DFT results

Within r2SCAN, magnesium-site indium (site 4 of 4) in Mg2SeTe (space group Cm) (sublattice concentration 1/16) is found to have a substitution energy E_sub of 2.37 eV.

Palladium-site magnesium in B20 PdAl (25% Mg-doped) was studied in HSE06, where its density of states N(E) averaged over approximately E_F ± 0.4 eV equals 0.214 states/eV per atom.

ZnHgGe2P2As2 (space group P1) was studied in v2-sregTM, where its CBM effective mass equals 0.05 m_e.

An isolated sheet of WSTe was studied in HSE06 (remark: doubtful), where its valence band maximum below the vacuum level equals 6.15 eV.

Within r2SCAN, Zr2MnIr2CuAl2 (space group P-4m2) is found to have a density of states N(E) averaged over approximately E_F ± 0.4 eV of 0.444 states/eV per atom.

Within HSE06, TiAlNb2C4(010) surface (space group C2/m) (film thickness 7.7 Å) is found to have a work function φ of 4.27 eV.

Within LDA, an isolated sheet of WMoSSe3 (remark: doubtful) is found to have a valence band maximum below the vacuum level of 5.78 eV.

Within MS-B86bl, zinc-site aluminum (site 4 of 4) in HgZn2Te3 (space group Pm) (sublattice concentration 1/8) (remark: doubtful: it includes the strain energy of another functional's geometry) is found to have a substitution energy E_sub of 0.74 eV.

Within PBEsol, rock-salt ZrN(110) surface (film thickness 9.7 Å) is found to have a density of states N(E) averaged over approximately E_F ± 0.2 eV of 0.362 states/eV per atom.

Within LDA, the (001) surface of BiInO3 (space group Pnma) (5.6 Å film) (remark: doubtful: it includes the strain energy of another functional's geometry) is found to have a surface energy of 0.93 J/m².

Within r2SCAN, As substituting for Te (next to 2 Cd and 2 Hg) in Cd4HgS3Te2 (space group Cm) (1 in 6) (remark: doubtful) is found to have a substitution energy E_sub of 1.13 eV.

Within AM05, MoFePtNi (space group I-4m2) is found to have a net magnetization of 0.51 μ_B/atom.

Within r2SCAN, a neutral P vacancy (next to 1 Al and 3 Ga) in GaAl2P3 (space group P3m1) (24-atom cell, from the pure elements) (remark: doubtful) is found to have a formation energy E_f of 3.80 eV.

Within r2SCAN, Ta substituting for Hf (site 2 of 2) in Hf4GaSnN2 (space group P-6m2) (1 in 16) is found to have a cell parameter a of 3.217 Å, a cell length c of 14.16 Å and a per-atom volume change ΔV/V_0 of -0.667 %.

Within OFR2, WIr3 (space group Pmmn) is found to have a density of states N(E) averaged over approximately E_F ± 0.2 eV of 0.615 states/eV per atom.

Ti8Ta6Al (space group R-3) was studied in PBEsol (remark: without LO-TO splitting), where its highest optical phonon frequency at Γ equals 326 cm⁻¹.

Within r2SCAN, LaSc2Ni (space group P4/mmm) is found to have an atomic volume of 22.9 Å³/atom.

W2Mo2NbCrC6 (space group Cm) was studied in HSE06, where its density of states N(E) averaged over approximately E_F ± 0.4 eV equals 0.243 states/eV per atom.

Within r2SCAN, FeCoPt3Ni4 (space group Cm) is found to have a ρ of 13.80 g cm⁻³, an average nearest-neighbour interatomic distance of 2.543 Å, a cell parameter a of 11.11 Å, a b lattice parameter of 3.609 Å, a cell length c of 5.910 Å and an angle between the a and c axes of the conventional cell of 108.3 °.

Within r²SCAN+D3(BJ)-ATM, a neutral Se-on-Cu antisite in CuIn2S2Se2 (space group C2) (35-atom cell) is found to have a density of states N(E) averaged over approximately E_F ± 0.4 eV of 0.506 states/eV per atom.

Within HSE06, bismuth-site antimony in La5Rh2Bi (space group Fmmm) (sublattice concentration 1/4) is found to have a calculated highest occupied to lowest unoccupied eigenvalue gap of 0.000 eV.

Within rMS-RPBEl, Ca3Ag4Al7 (space group P-1) is found to have a density of states N(E) averaged over approximately E_F ± 0.4 eV of 0.369 states/eV per atom.

Ti2TaMo3(11-20) surface (space group P3m1) (film thickness 6.8 Å) was studied in HSE06 (remark: doubtful: it includes the strain energy of another functional's geometry), where its surface energy equals 2.64 J/m².

Within PBEsol, the (11-20) surface of Cd4ZnS5 (space group R3m) (4.0 Å film) is found to have a valence band maximum below the vacuum level of 6.01 eV.

HfTiSiGeO8 (space group Imm2) was studied in PBEsol, where its E_form equals -2.67 eV atom⁻¹.

F substituting for N in delta′-NbN (space group P63/mmc) (25% F) was studied in TPSS, where its density of states N(E) averaged over approximately E_F ± 0.4 eV equals 0.562 states/eV per atom.

CsSnF3 (space group Pnma) was studied in PBEsol, where its E_form equals -2.52 eV atom⁻¹.

Within r2SCAN, copper-site silver in Rh3Cu (space group I4/mmm) (sublattice concentration 1/8) is found to have a density of states N(E) averaged over approximately E_F ± 0.4 eV of 1.163 states/eV per atom.

V substituting for Bi (3-fold site) in laitakarite (Bi4Se3) (space group R-3m) (1 in 16) was studied in HSE06+D3(BJ) (remark: doubtful: it includes the strain energy of another functional's geometry), where its substitution energy E_sub equals 1.09 eV.

Within r2SCAN, Hf2PtNiSi2(11-20) surface (space group R3m) (film thickness 10.4 Å) is found to have a valence band maximum below the vacuum level of 4.11 eV.

Within SevenNet-l3i5 (machine-learned potential), NaCoNi2O6 (space group C2/m) is found to have a lowest zone-centre optic mode frequency (negative when imaginary) of 107.6 cm⁻¹.

Within PBEsol, a neutral Te vacancy (site 1 of 4) in a sheet of Sb4SSeTe4 (20-atom cell) (remark: doubtful) is found to have a valence band maximum below the vacuum level of 4.47 eV.